## Cl substituting for Al at the Σ5 (310)[001] symmetric tilt grain boundary in CsCl-type RhAl, substituting for Al 0.7 Å from the boundary plane, one solute atom per 0.84 nm²
DFT-r2SCAN results
remark: not checked against measurements; the solute relaxes over 1 Å off that site
ΔE_seg from a substitutional site in bulk RhAl (negative = attractive): -2.34 eV

## RhAl(110)/O-terminated α-quartz SiO2(0001) coincidence interface with Cl substituted on Al sites, substituting for Al 0.5 Å from the interface plane, towards the SiO2, one solute atom per 1.25 nm², matched at 10:6 surface cells, rotated by 0°, SiO2 strained by 0.9% and -1.1%
DFT-r2SCAN results
remark: not checked against measurements; an idealized interface, with no sites tried inside the SiO2; the partner has distorted; a lower structure may exist; a lower, rearranged form isn't counted; the solute relaxes over 1 Å off that site
ΔE_seg from a substitutional site in bulk RhAl (negative = attractive): -2.54 eV